r2SCAN meta-GGA predicts that Mn₃Ni₂₄Ge₄Sb (Pm3̄m) has a B0 of 195 GPa.
r2SCAN meta-GGA gives BaLa₃Y₂ScHfO₁₂ (P1̄) a B0 of 154 GPa.
r2SCAN meta-GGA gives Zr₆MnBi₂ (P6̄2m) a B0 of 99 GPa.
r2SCAN meta-GGA predicts that Sc2Mn2CoGa (C2/m) has a B0 of 94 GPa.